Formula & Space group & Case & Method & Surface energy [J/m²] \\
\hline
LiLu$_{2}$Pt (111) surface & Fm$\bar{3}$m & terminated at a different atomic plane & DFT-r2SCAN & 1.1 \\
C11b Ti$_{2}$Pd (110) surface & - & - & DFT-r2SCAN & 2.1 \\
iridium diboride (IrB$_{2}$) & Pmmn & (110) face & r2SCAN+rVV10 & 1.4 \\
tantalum arsenide (TaAs) & I4$_{1}$md & (112) face & r2SCAN+rVV10 & 2.3 \\
ThBi2 & P4/nmm & (110) surface & DFT-PBE & 0.7 \\
KBi$_{2}$Te$_{4}$ (10$\bar{1}$1) surface & R$\bar{3}$m & - & DFT-r2SCAN & 0.1 \\
YbPt$_{2}$Si$_{2}$ (100) surface & I4/mmm & - & DFT-r2SCAN & 1.2 \\
La3CuTiS7 & P63 & (10-10) surface & DFT-r2SCAN & 0.6 \\